Calculated properties

Within LAK, Ge2ZrSnO6 (R3m) ((10-10) in-plane biaxial strain of +1%) (remark: doubtful) is found to have an orientationally averaged effective hole mass (harmonic average) of 2.231 mₑ.
Within LAK, Cd5Mg3S7Se (R3m) is found to have an orientationally averaged effective hole mass (harmonic average) of 0.629 mₑ.
Within LDA, YIn4N5 (I4/m) (+1.5% biaxial strain in the (001) plane, other dimensions held) is found to have an orientationally averaged effective hole mass (harmonic average) of 0.552 mₑ.
Within LDA, WSSe (P-3m1) (uniaxial [11-20] strain of +2%) is found to have an orientationally averaged effective hole mass (harmonic average) of 0.715 mₑ.
Within revTPSS, Al3As2Sb (C222) is found to have an orientationally averaged effective hole mass (harmonic average) of 0.234 mₑ.
BaFCl (P4/nmm) (-1.5% equibiaxial strain in (100), other strain components zero) was studied in GLLB-SC, where its orientationally averaged effective hole mass (harmonic average) equals 1.665 mₑ.
Within GGA-PBEsol, Pb2WTeO8 (I-4) (remark: doubtful) is found to have an orientationally averaged effective hole mass (harmonic average) of 1.502 mₑ.
NiO (R-3m) ((11-20) in-plane biaxial strain of +3%) was studied in MS2 (remark: doubtful), where its orientationally averaged effective hole mass (harmonic average) equals 0.787 mₑ. As measured, unstrained NiO (rocksalt, Fm-3m) has a hole mass of 6 m_e.